{"formula": "zincblende gallium(III) antimonide", "sg": "F-43m, #216", "case": "P on the Sb site, neutral, defect concentration 1 × 10²⁰ cm⁻³", "xc": "PBEsol (partly with r2SCAN force constants) + T-matrix and Boltzmann transport", "remark": "the same calculation in r2SCAN missed its lab check; the host's gap nearly or wholly closes in this functional", "mean phonon-defect scattering rate (0.5 THz) [ns⁻¹]": 0.045, "mean phonon-defect scattering rate (1 THz) [ns⁻¹]": 1.1, "mean phonon-defect scattering rate (1.5 THz) [ns⁻¹]": 18, "mean phonon-defect scattering rate (2 THz) [ns⁻¹]": 50, "mean phonon-defect scattering rate (3 THz) [ns⁻¹]": 15}
{"formula": "aqueous cleavage of the Si-O bond of SiF2-O in the ring SiF2O(SiH2O)4 (a cluster model of SiO2) by HF2⁻", "case": "explicit solvation by 3 further H2O, 1 mol dm⁻³ etchant, by an associative mechanism", "xc": "ωB97M-V/C-PCM//B3LYP-D4", "remark": "this method missed its lab check", "Gibbs energy of the reactant complex relative to the separated reactants (25 °C) [kJ/mol]": 27.0, "Gibbs energy of the first transition state relative to the separated reactants (Si-F forms, 25 °C) [kJ/mol]": 30.2, "Gibbs energy of the first intermediate relative to the separated reactants (adduct, 25 °C) [kJ/mol]": -1.7, "Gibbs energy of the second transition state relative to the separated reactants (Si-F forms and H transfer, 25 °C) [kJ/mol]": 25.4, "Gibbs energy of the second intermediate relative to the separated reactants (adduct, 25 °C) [kJ/mol]": 3.8, "Gibbs energy of the third intermediate relative to the separated reactants (adduct, 25 °C) [kJ/mol]": -11.8}
{"formula": "amorphous In-Zn oxide (In:Zn = 1:3)", "case": "Zn atom (bonded to 4 O; 3.55 Å from the defect) at an O vacancy holding one H (charge +1; as H on metal; the missing O was bonded to 1 In and 3 Zn; nearest metals Zn at 1.9 Å, Zn at 2.0 Å, In at 2.3 Å, Zn at 2.4 Å and Zn at 3.1 Å)", "xc": "DFT-r2SCAN", "remark": "such values missed their lab check; a learned potential made the glass; the sign means little, as η is near 1", "quadrupole coupling C_Q of ⁶⁷Zn [MHz]": -21.7, "field-gradient asymmetry η": 0.90}
{"formula": "clean TiN(100) surface", "case": "reaction Ru(tmm)(CO)3 → Ru(tmm)(CO)2* + CO* (Ru(tmm)(CO)3 = tricarbonyl(trimethylenemethane)ruthenium) at a full inhibitor layer of butyltrihydroxysilane (bound by Si(nBu)(OH)3 → SiC4H11O3* + ½ H2; 5.6 per nm²), less one molecule per cell,, 1.78 nm² supercell, gas pressure 10 Pa", "xc": "transition-state theory on r2SCAN+rVV10", "remark": "not checked against measurements; from a constrained structure, not a true saddle; with estimated vibrations", "log10 of the prefactor of the reaction from the adsorbed state in s⁻¹ (250 °C)": 11.3, "log10 of the rate constant of the reaction from the adsorbed state in s⁻¹ (250 °C)": -54.3}
{"formula": "low quartz (silicon(IV) oxide)", "case": "complex formed by Ga on the Si site and As on the Si site, charge 0, atom: Ga with 4 O at 1.79 to 1.89 Å, part of the defect", "xc": "r2SCAN ΔSCF", "remark": "such values missed their lab check, which had only other elements", "core-level Ga 2p binding-energy shift (relative to Ga on Si's site at charge -1) [eV]": 1.28, "initial-state part of the Ga 2p shift (relative to Ga on Si's site at charge -1) [eV]": 1.34, "final-state (screening) part of the Ga 2p shift (relative to Ga on Si's site at charge -1) [eV]": -0.06}
{"formula": "elementary step COH* → OH* + C* on Al3Ti(110) with Al termination", "xc": "harmonic transition-state theory on optB88-vdW//rev-vdW-DF2", "remark": "the same calculation in rev-vdW-DF2 missed its lab check on barriers; a lower minimum than the products' lies just after the saddle", "log10 of the backward rate constant in s⁻¹ (300 °C, per site at unit coverages)": -2.0}
{"formula": "Ru(0001)-p(2×2)-O (θ = 1/4, hcp sites)", "case": "Cl atom (bonded to H, and to Ru of the surface; donating an H bond to O) of intact adsorbed HCl, coverage = 0.99/nm2", "xc": "RPBE ΔSCF on r2SCAN+rVV10 geometries", "remark": "at best metastable, as a reacted form is lower", "core-level Cl 2p3/2 binding energy (from the Fermi level, calibrated to one measured line) [eV]": 200.35}
{"formula": "porous methylated silica glass (SiCOH) containing two CH3 groups per three Si (modeled by Si27C18O45H54)", "case": "one H2O molecule, one amorphous cell, at the diffusion path's bottleneck, nearest atom 2.4 Å from its center in the gas-free matrix, minimum penetrant–matrix distance H–H 2.32 Å", "xc": "r2SCAN+rVV10", "remark": "the glass is a bond-switching model; one of the path's saddles is unconfirmed, so the barrier may be too low; a lower path may be missing", "length of the hop over the barrier [Å]": 1.3, "largest net move of an atom of the glass in the hop over the barrier [Å]": 0.4, "barrier of that single hop from its shallower side (at coarser settings) [eV]": 0.01, "barrier of that single hop from its deeper side (at coarser settings) [eV]": 0.05}